Simulation summary

compound; space group; functional; result
Ba2NiTeO6; R-3m, #166; r²SCAN+U; calculated direct band gap 3.24 eV
Sr5Ti2N6; C2/c, #15; HSE06; "calculated direct band gap 2.58 eV; calculated E_g (with SOC) 2.58 eV; mass density 4.29 g/cc; energy relative to competing phases 29 meV/atom"
CsHgSb; Cmcm, #63; HSE06; "calculated direct band gap 1.36 eV; calculated E_g (with SOC) 0.88 eV"
SbAsTe3; P21/m, #11; HSE06; calculated direct band gap 0.29 eV